| formula | functional | remark | thermochemical threshold energy at 0 K [eV] |
|---|---|---|---|
| gas-phase dissociative electron attachment e⁻ + TaCl2(OEt) → TaCl2 + OEt⁻ | CCSD(T)//ωB97X-D3(BJ) | not checked against measurements; a ground state's spin is unsure | 3.55 |